Computed values

[HSE06] ZnBe4S5 (C2): cell volume per atom = 15.3 Å^3/atom
[a learned potential, Reuss's bound at 300 K, on a structure that the potential relaxed and DFT didn't] La2Pd3Ge5 (Ibam): K_R (300 K, MLIP) = 109.3 GPa
[r²SCAN] HoLaO2Te (P4/nmm): crystal density = 7.49 g/cc, decomposition energy ΔE_d (compound minus competing phases) = 22 meV/atom
[BEEF-vdW against the same mixture] Ca2InS3 (I4/mmm), compare: mixture: reaction energy for formation from competing phases with the BEEF-vdW functional = 52 meV/atom
[r2SCAN+rVV10] GePtS (P2_13): E_f = -0.67 eV per atom
[r²SCAN] S4Zn3 (C2/c): magnetization M = 0.00 μB per atom
[r2SCAN+rVV10] SnH2·NH3·H2O (P2_1): crystal density = 2.44 g/cc, decomposition energy ΔE_d (compound minus competing phases) = 83 meV/atom, energy of cohesion = 3.14 eV per atom
[r2SCAN+rVV10] Ca2KO4Y (Cm): magnetization M = 0.00 μB per atom
[r2SCAN, of the electrons alone] CHgNS (C2/m): linear birefringence = 0.881, refractive index = 2.172
[GGA-PBEsol] CsCl-type CaHg (Pm-3m): cell volume per atom = 25.7 Å^3/atom
[r²SCAN] F5H3Sr (Pcca): crystal density = 3.15 g/cc, decomposition energy ΔE_d (compound minus competing phases) = 9 meV/atom, energy of cohesion = 4.01 eV per atom
[GGA-PBEsol] Al2LiOs (P4/mmm): E_f = -0.34 eV per atom